Simulation summary

Compound; Space group; Case; Method; Remark; Result
Au4B; R-3m; -0.8% biaxial strain in the (0001) plane; PBEsol; -; calculated band gap 0.0 eV
Pb6STe5; C2/m; -1% biaxial strain parallel to (010); r2SCAN; -; electron effective mass m* 0.15 m₀
InHF2; P6_3/mmc; -; PBEsol; -; "reciprocal of the direction-averaged inverse hole effective mass 2.227 m₀; Hill-averaged shear modulus GH 2.56 GPa; VRH Young's modulus 7.41 GPa; elastic stiffness coefficient c11 26.57 GPa; elastic stiffness coefficient c12 21.42 GPa"
ThRhAs; F-43m; -; HSE06; -; electron effective mass m* 0.25 m₀
W3MoO12; I4mm; external pressure of 3 GPa; PBEsol; doubtful; electron effective mass m* 0.23 m₀
Mn2Cu3; I4/mmm; -; PBEsol; not the ground state; magnetic moment 1.5 μ_B/atom
TiVGe4; F222; +1.6% biaxial strain parallel to (001); SevenNet-l3i5 (machine-learned potential); -; "strain energy 4.718 meV/atom; mean in-plane normal stress in the tension-positive convention 2.917 GPa"
Sc5SiSe4S; C2/m; -; r2SCAN; -; "min. Si–1NN distance 2.645 Å; d_max from Si to its first coordination shell 2.725 Å"